First-principles data

formula & space group & method & result \\
\hline
hexagonal niobium nitride & P$\bar{6}$2m, #189 & DFT (r2SCAN) & permittivity at 633 nm (ε1) 14; permittivity at 633 nm (ε2) 13 \\
UOIBr & Pc & r2SCAN+rVV10 & formation energy -2.2 eV/atom \\
tetragonal MnZn$_8$ & I4/mmm, #139 & DFT (r2SCAN) & magnetic moment 0.0 μB/atom \\
monoclinic Br$_4$I$_2$K$_2$U & C2/m, #12 & r2SCAN+U & electron effective mass 18.00 m_e \\
D022-MgAl3 & I4/mmm & DFT (r2SCAN) & mean Bader charge (Mg) 1.55 e; mean Bader charge (Al) -0.52 e \\
Zr2Rh2Cu2InAl & P-4m2 & DFT (r2SCAN) & wavelength (dip in reflectance) 640 nm; reflectance (dip in reflectance) 37 % \\
rhombohedral AsSnTe$_3$ & R3m, #160 & r2SCAN+rVV10 & absorption of a small sphere in water (400 to 700 nm) 7.8 μm²/μm³; absorption of a small sphere in water (700 to 1350 nm) 3.0 μm²/μm³ \\
orthorhombic Ag$_5$Ba$_6$ & Immm, #71 & DFT (r2SCAN) & volume 37 Å³/atom \\
orthorhombic Ga$_2$La$_3$Sn$_3$ & Cmcm, #63 & DFT (r2SCAN) & plasma frequency 2.73 eV; rms Fermi velocity 4.96 ×10⁵ m/s; resistivity times mean free path 33.4 ×10⁻¹⁶ Ω m²; lowest plasma frequency 2.60 eV; highest plasma frequency 2.93 eV; resistivity times mean free path along best axis 28.8 ×10⁻¹⁶ Ω m² \\
Y11Zn4Al9 & Cmmm & DFT (r2SCAN) & resistivity times mean free path along worst axis 52.5 ×10⁻¹⁶ Ω m² \\
orthorhombic barium tetrafluorostannate & Amm2, #38 & DFT (r2SCAN) & mean Bader charge (Ba) 1.74 e; mean Bader charge (Sn) 1.60 e; mean Bader charge (F) -0.84 e \\
cubic AlF$_6$Pu & Fm$\bar{3}$m, #225 & DFT (r2SCAN) & calculated band gap 1.3 eV \\